We ran r2SCAN+rVV10 on the neutral Bi vacancy (V_Bi) in bismuth telluride [P-3m1] (in the bismuth-rich limit) and found that its formation energy E_f is 2.51 eV.
We ran DFT-HSE06 on BaLaAlSnO6 [F-43m] and found that its calculated band gap is 5.14 eV.
We ran DFT-r2SCAN on Pb2AcBr2F5 [C2/m] and found that its volumetric mass density is 7.76 g/cm^3, its ΔE vs. competing phases is 43 meV per atom and its E_coh is 4.53 eV atom⁻¹.
When InNb2CS2 [R-3m] is calculated with DFT-r2SCAN, the compression modulus is 83 GPa.